Simulation summary

With r²SCAN, we obtain for orthorhombic NaO(010) surface (space group #71) (19.4 Å thin film) an ionization energy of 4.03 eV.